Computed values

[r2SCAN] Ga1 In1 Mg1 Se2 Te2 (space group #5): mean atomic volume = 31 A^3/atom